Calculated properties

Calculations on Al4CoSc2Ge2 in I4/mmm with PET-OMat-S (machine-learned potential) yield a V/N of 17 Å³ per atom.

Experimentally, Ir (Fm-3m) has a bulk modulus of 355 GPa (fcc). Calculations on fcc iridium in Fm-3m with PBEsol yield a compression modulus of 391 GPa.

Calculations on C8H12Cl4N4O2V2 in P-1 (at 1 GPa) with LDA+U yield a maximum site-projected spin moment of 1.009 μB.

Calculations on UFeS3 in Cmcm (+0.8% uniaxial strain along [001]) with PBEsol+SOC yield a net magnetic moment μ of 0.4 μB/atom.

With mBJ, we obtain for CdSr2Ba3O6 in C2 a calculated band gap Eg of 4.1 eV.

With r²SCAN, we obtain for FeRhCaAsP in Imm2 a formation energy of -0.7 eV per atom.

With HSEsol, we obtain for Ba3Al2In4 in C2/m (on the lattice of Sr3Al2In4) an electronic density of states near the Fermi level (within about 0.2 eV) of 0.346 states/eV per atom.

Calculations on W2Mo in Cmcm with HSE06 yield a V/N of 16 Å³ per atom.

Calculations on CuV2O6 in P-1 (+2% uniaxial strain along [001], other dimensions held) with PBEsol yield a net magnetic moment μ of 0.1 μB/atom.

Calculations on orthorhombic tridymite (SiO2) in C2221 (+2% uniaxial strain along [100], other dimensions held) with WC (remark: doubtful) yield a mh* (harmonic average over directions) of 2.442 m0.

With ωB97X, we obtain for ordered Mg0.5Hg0.5S0.25Se0.75 in P3m1 a calculated band gap Eg of 5.3 eV.

With rigid-ion Morse (force field), we obtain for ilmenite-type zinc metastannate in R-3 a V/N of 11 Å³ per atom.